With PET-MAD-S 1.6 (machine-learned potential), we obtain for GeLa2Li2Mg2Si3 (C2) a formation energy of -0.6 eV per atom.

Calculations on In2SSnTe2 (P3m1) with rev-vdW-DF2 yield a frequency of the lowest Γ-point optical mode (negative values denote imaginary frequencies) of 50.30 cm-1.

With DFT (r2SCAN), we obtain for MgCdS2 (P3m1) (-3% uniaxial strain along [1-100]) a unit-cell edge length a of 4.015 Å, a c-axis lattice parameter of 6.669 Å, a density of 3.505 g/cm^3, a mean nearest-neighbour distance of 2.467 Å, a minimum distance from Mg to its nearest neighbors of 2.446 Å and a maximum first-shell bond length around magnesium of 2.464 Å.

Calculations on Ag2Au2BaCa (P-3m1) with DFT (r2SCAN) yield a unit-cell edge length a of 4.787 Å, a c-axis lattice parameter of 7.774 Å, a density of 8.472 g/cm^3 and a mean nearest-neighbour distance of 2.967 Å.

Calculations on C3Ta2Zr (Immm) with hybrid DFT (HSE06) yield a density of states within about 0.2 eV of the Fermi energy of 0.240 states/eV per atom.

Calculations on Al3NbNi2 (P4/mmm) with PET-OMat-S (machine-learned potential) (remark: without LO-TO splitting) yield a highest Γ-point phonon frequency of 346 cm-1.

With r2SCAN+rVV10+SOC, we obtain for CuLa5 (P4/mmm) a volume per atom of 31 Å^3/atom.

With r2SCAN+D3(BJ), we obtain for SrHfAs2O8 (P-3m1) (remark: without LO-TO splitting) a highest Γ-point phonon frequency of 1013 cm-1.